First-principles data

At the ωB97M-V//r2SCAN+rVV10 level, the reaction ZnCl2(PMe3)2* + 2 H* (on O) → Zn vacancy holding 2 H + ZnCl2(PMe3)2(g) at a top Zn atom (originally bonded to 3 O) on bare wurtzite ZnO(10-10) (1.34 nm² cell) (remark: not checked against measurements; a state may be metastable) shows an E_des of the etch product of 3.68 eV. At the ωB97M-V//r2SCAN+rVV10 level, the reaction LaCl3(PEt3)* + 3 H* (on O) → La vacancy holding 3 H + LaCl3(PEt3)(g) at a top La atom (originally bonded to 6 O) on bare hexagonal La2O3(0001) (1.20 nm² cell) (remark: not checked against measurements; a state may be metastable) shows an E_des of the etch product of 4.92 eV. According to RPBE//r2SCAN+rVV10, the reaction La* + 3 Cl* → La vacancy + LaCl3(g) at a top La atom (originally bonded to 8 Cl) on LaCl3 surface with (10-10) orientation (A = 1.96 nm² per surface cell) (remark: not checked against measurements) has an E_des of the etch product of 2.21 eV. At the rev-vdW-DF2//r2SCAN+rVV10 level, the reaction Zr(CH3)2* + 2 F* → Zr vacancy + ZrF2(CH3)2(g) at a top Zr atom (originally bonded to 6 F) on β-ZrF4 (100) surface (A = 1.54 nm² per surface cell) (remark: not checked against measurements) shows an E_des of the etch product of 2.40 eV. According to RPBE//r2SCAN+rVV10, the reaction Y(CH3)3* → Y vacancy + Y(CH3)3(g) at a top Y atom (originally bonded to 3 O and 3 F) on fluorinated bixbyite Y2O3(111), F areal density 3.1 × 10¹⁴ cm⁻² (A = 1.94 nm² per surface cell) (remark: not checked against measurements; a state may be metastable) has an E_des of the etch product of 4.73 eV. According to r2SCAN+rVV10, the reaction Al(OiPr)* + 2 F* → Al vacancy + AlF2(OiPr)(g) at a top Al atom (originally bonded to 3 O and 3 F) on fluorinated α-Al2O3(0001), with 15.3 F per nm² (1.37 nm² cell) (remark: not checked against measurements) has an E_des of the etch product of 5.06 eV. According to RPBE//r2SCAN+rVV10, the reaction Ni* + 2 F* → Ni vacancy + NiF2(g) at a top Ni atom (originally bonded to 5 F) on NiF2 surface with (110) orientation (A = 1.20 nm² per surface cell) (remark: not checked against measurements) has an E_des of the etch product of 2.69 eV. According to r2SCAN+rVV10, the reaction Hf(OCH3)* + 3 F* → Hf vacancy + HfF3(OCH3)(g) at a top Hf atom (originally bonded to already come out onto the surface, 6.3 Å from its site, and has 6 F) on fluorinated (-111) surface of monoclinic HfO2 with 18.3 F atoms per nm² (1.31 nm² supercell with the surface rebuilt) (remark: not checked against measurements; includes a rearrangement of the surface; the surface has many rebuilt forms, and lower ones may exist; the surface is metastable, as it has a lower form) has an E_des of the etch product of 3.21 eV.